{"formula": "gas-phase dissociative electron attachment e⁻ + SiMe3I → SiMe2I⁻ + CH3", "xc": "B2GP-PLYP-D3(BJ)//ωB97X-D3(BJ)", "remark": "not checked against measurements", "thermochemical threshold at 0 K [eV]": 2.05}
{"formula": "the gas-phase abstraction TaI5 + CH3 → TaI4 + CH3I", "xc": "ωB97M-V//ωB97X-D3(BJ)", "Eckart tunnelling factor κ at 100 °C for the highest TS": 1, "Eckart tunnelling factor κ at 200 °C for the highest TS": 1, "Eckart tunnelling factor κ at 300 °C for the highest TS": 1, "Eckart tunnelling factor κ at 400 °C for the highest TS": 1}
{"formula": "wurtzite Al0.83Sc0.17N with Y on 12.5% of the cation sites", "case": "stress-free, one quasi-random Al34Sc8Y6N48 cell", "xc": "r2SCAN+rVV10", "ε11^S (static, ⊥ c)": 9.60, "εzz (static, z ∥ c) at constant strain": 12.80}
{"formula": "gaseous AsH2(NHMe)", "case": "name: (methylamino)arsine", "xc": "CCSD(T)//ωB97X-D3(BJ)", "remark": "not checked against measurements", "vertical ionization energy [eV]": 9.21, "adiabatic ionization potential [eV]": 8.30}
{"formula": "amorphous carbon hydrogenated to 36 at.% H (model composition C96H54)", "case": "one Kr atom, at one cell's lowest site, centred 2.34 Å from the nearest atom of the undisturbed glass, closest contact Kr to H 2.44 Å, at rest", "xc": "r2SCAN+rVV10", "remark": "the glass is a bond-switching model", "harmonic vibrational frequency of the guest's highest mode with the glass atoms frozen [cm⁻¹]": 150, "2nd highest harmonic frequency of the guest (host atoms fixed) [cm⁻¹]": 100, "3rd highest harmonic frequency from the guest-only partial Hessian [cm⁻¹]": 80}
{"formula": "solid C3H9B3Cl3N3 (SMILES CN1B(Cl)N(C)B(Cl)N(C)B1Cl)", "case": "molecular crystal, space group P-1, 4 formula units per primitive cell", "xc": "rev-vdW-DF2", "B-Cl bond length (avg.) [angstrom]": 1.789, "B-N bond length (avg.) [angstrom]": 1.434, "nearest B–B distance between neighbouring molecules [angstrom]": 3.36, "shortest intermolecular d(B···H) [angstrom]": 2.79, "shortest intermolecular d(C···B) [angstrom]": 3.38}
{"formula": "MgO", "case": "In_Mg, charge +1, no free-carrier scattering, 1e20 defects/cm³", "xc": "r2SCAN + T-matrix and Boltzmann transport", "remark": "this method missed its lab check on dopants that give free carriers; the defect's scattering is probably a little low", "average phonon-defect scattering rate at 2 THz [ns⁻¹]": 1.5, "average phonon-defect scattering rate at 3 THz [ns⁻¹]": 11, "average phonon-defect scattering rate at 4 THz [ns⁻¹]": 81, "average phonon-defect scattering rate at 6 THz [ns⁻¹]": 150, "average phonon-defect scattering rate at 8 THz [ns⁻¹]": 58, "average phonon-defect scattering rate at 12 THz [ns⁻¹]": 140}
{"formula": "(010) facet of YF3", "case": "ligand transfer F* + BCl3 → Cl* + BFCl2, which hands Cl to a top Y atom (originally bonded to 8 F), 1.66 nm² cell", "xc": "rev-vdW-DF2//r2SCAN+rVV10", "remark": "not checked against measurements", "adsorption energy before reaction (negative if bound) [eV]": -0.70, "overall reaction energy, separated reactants to separated products [eV]": -0.39, "reaction energy before product desorption, relative to the separated reactants [eV]": -0.60, "desorption energy (E_des) of the gas-phase product [eV]": 0.21}
{"formula": "the 180° domain wall on (11-20) in wurtzite Al0.917Ga0.083N", "case": "the armchair inversion boundary, one random arrangement of 240 sites", "xc": "PBEsol on r2SCAN+rVV10 geometries", "remark": "not checked against measurements", "domain wall energy per unit area [mJ/m²]": 300, "mean barrier for uniform one-step translation of the domain wall without kinks or nuclei [mJ/m²]": 288}
{"formula": "wurtzite AlN with Be on 25% of the cation sites and Ge on 25% of the cation sites", "case": "stress-free, one quasi-random Al24Be12Ge12N48 cell, single domain", "xc": "r2SCAN+rVV10", "clamped-ion piezoelectric coefficient e33 [C/m2]": -0.59, "piezoelectric tensor component e33, internal-displacement contribution [C/m2]": 1.55, "frozen-ion elastic constant C33 [GPa]": 504}
{"formula": "gas-phase reaction WCl5 + Si(NH2)4 → W(NH2)Cl4 + SiCl(NH2)3", "case": "second reactant: a molecular model of an amino group; surface modeled: silicon nitride", "xc": "PW6B95-D3(BJ)//ωB97X-D3(BJ)", "remark": "not checked against measurements; strong spin-orbit coupling is left out", "ΔH_rxn at 298 K [kJ mol⁻¹]": -62.8}
{"formula": "Si", "case": "V_Si-mediated Ga_Si diffusion, path: the lowest for long-range travel, charge -1", "xc": "DD-r2SCAN", "remark": "the same calculation in r2SCAN missed its lab check", "ΔP_min, lowest principal value of the transition-state elastic dipole tensor less the orientational average of the ground-state one (P > 0 for expansion) [eV]": -20.7, "ΔP2 (ΔP1 ≤ ΔP2 ≤ ΔP3), principal values of the saddle-point elastic dipole minus the orientation-averaged ground-state dipole, positive = expansive [eV]": -3.8, "largest principal value of the saddle-point elastic dipole tensor relative to the orientationally averaged ground-state dipole tensor (positive for lattice expansion) [eV]": -1.7}
{"formula": "bromellite (BeO)", "case": "Si_Be, in the growth that favours it most, with chemical potentials relative to the elements of 0 eV for Si and -1.37 eV for Be", "xc": "r2SCAN with HSE06 band edges", "remark": "not converged with the cell's size; an unsure finite-size correction; not checked against measurements", "defect formation energy at the valence band maximum (q = -4) [eV]": 39.32}
{"formula": "amorphous In-Ga-Zn oxide (In:Ga:Zn = 2:2:1)", "case": "In atom (bonded to 6 O at 2.05 to 2.47 Å), defect-free, quenched sample 8", "xc": "HSE06 on r2SCAN geometries", "remark": "such values missed their lab check, which had only other elements; a learned potential made the glass; the sign means little, as η is near 1", "¹¹⁵In C_Q [MHz]": 227}
{"formula": "splitting of chemisorbed SiCl3 into adsorbed SiCl2 and a chlorine adatom on Si-terminated NbSi2(10-12)", "xc": "optB88-vdW//rev-vdW-DF2", "remark": "the same calculation in rev-vdW-DF2 missed its lab check", "energy barrier for the surface reaction from the adsorbed initial state [eV]": 0.15}
{"formula": "the reaction BH3* → BH2* + H* on Mo(111)", "xc": "optB88-vdW//rev-vdW-DF2", "remark": "not checked against measurements", "reaction energy for separately adsorbed reactants and products [eV]": -0.23}
{"formula": "isolated neutral Al–Kr atom pair", "case": "lowest electronic state found, relative to the separate atoms", "xc": "scalar-relativistic r2SCAN", "remark": "not checked against measurements", "energy relative to the separated atoms at R = 1.8 Å [eV]": 5.596, "energy relative to the separated atoms at R = 2 Å [eV]": 2.846, "energy relative to the separated atoms at R = 2.2 Å [eV]": 1.482, "energy relative to the separated atoms at R = 2.4 Å [eV]": 0.779, "energy relative to the separated atoms at R = 2.6 Å [eV]": 0.405, "energy relative to the separated atoms at R = 2.8 Å [eV]": 0.201}
{"formula": "non-crystalline In-Ga oxide of metal composition In:Ga = 1:2", "case": "O atom (bonded to 2 In and 2 Ga; 3.53 Å from the defect) at interstitial H (charge +1; as a hydroxyl; nearest metals Ga at 2.3 Å, In at 2.5 Å, Ga at 2.7 Å, Ga at 2.8 Å and In at 3.1 Å)", "xc": "LAK on r2SCAN geometries", "remark": "such values missed their lab check; a learned potential made the glass", "¹⁷O quadrupolar coupling constant C_Q [MHz]": -2.67}
{"formula": "atomic N on Cl-precovered Rh(111) (7.0 Cl/nm²)", "case": "1.01 nm² cell", "xc": "rev-vdW-DF2", "remark": "this method missed its lab check on clean surfaces", "formation energy referenced to gas-phase NH3 and H2 [eV]": 1.34, "E_ads − E_ads(clean surface), positive if weaker [eV]": 0.99}
{"formula": "H_O (one H on an O site) in amorphous In-Ga-Zn oxide with In:Ga:Zn = 1:4:1", "case": "charge +1, with H bonded to Ga at 1.63 Å, Ga at 1.82 Å, and 2.50 Å from the nearest O", "xc": "r2SCAN", "remark": "a learned potential made the glass; this method's wavenumbers just missed their lab check", "largest harmonic wavenumber of the hydrogen vibrations [cm⁻¹]": 1763, "net atomic charge of H from Bader analysis [e]": -0.47}
{"formula": "amorphous InGaZnO4", "case": "O atom (bonded to 3 In and 1 Zn; 2.98 Å from the defect) at an O vacancy holding one H (charge -1; as H on metal; the missing O was bonded to 2 In and 2 Zn; nearest metals In at 2.0 Å, Zn at 2.0 Å, In at 2.5 Å, Zn at 2.8 Å and Ga at 3.6 Å)", "xc": "r2SCAN", "remark": "such values missed their lab check; a learned potential made the glass; it may ionize in a larger cell; metals trap two of the electrons, and in HSE06 such forms are almost never as stable as charge +1; the sign means little, as η is near 1", "¹⁷O quadrupolar coupling constant C_Q [MHz]": 2.55, "ηQ": 0.93}
{"formula": "Cu3Al", "sg": "Pmmn, No. 59", "case": "0.2 at.% excess Al, with the a axis shorter than b", "xc": "r2SCAN + transition-state theory with r2SCAN vibrations", "remark": "this method missed its lab check on diffusion in compounds; leaves out a mechanism that could be faster; a lower path may exist", "Ea of the formula-unit net-transport diffusivity (not tracer) at 300 °C, ∥ a [eV]": 1.78, "log10[Df.u. (cm² s⁻¹)] for net mass transport, not tracer diffusion, at 100 °C, ∥ a": -27.7, "log10[Df.u. (cm² s⁻¹)] for net mass transport, not tracer diffusion, at 300 °C, ∥ a": -19.4, "log10[Df.u. (cm² s⁻¹)] for net mass transport, not tracer diffusion, at 400 °C, ∥ a": -17.0, "pre-exponential factor of the net-transport (non-tracer) diffusion coefficient of whole formula units along the a axis [cm²/s]": 0.0002, "Va of Df.u. parallel to the a-axis (net-transport diffusivity of whole formula units, not tracer) [atomic volumes]": 0.82}
{"formula": "clean (110) surface of GaAs", "case": "reaction Sb (adatom) + As (top layer) → Sb (top layer) + As (adatom) (an adatom's exchange into the top layer), 1.35 nm² cell", "xc": "RPBE//r2SCAN+rVV10", "remark": "not checked against measurements", "reaction energy (ΔE_rxn) [eV]": 0.52}
{"formula": "F impurity at the Sigma 11 (113) symmetric tilt boundary about [1-10] in fcc Cu", "case": "one solute atom per 0.85 nm²", "xc": "PBEsol", "remark": "only its sign in r2SCAN was checked against measurements", "Rice-Wang change in work of separation per solute atom, solute left in its as-cleaved position (negative if embrittling) [eV]": -1.70}